First-principles data

- LuScSi2O7 (space group C2), -1.6% biaxial strain in the (010) plane: MACE-MPA-0 (machine-learned potential) cell volume per atom 12.1 A^3/atom
- BaHfO2F2 (space group R3m): PBE (remark: doubtful) mean nearest-neighbour distance 2.217 angstrom, c lattice constant 20.56 angstrom, average distance from the Hf site to its first coordination shell 1.961 angstrom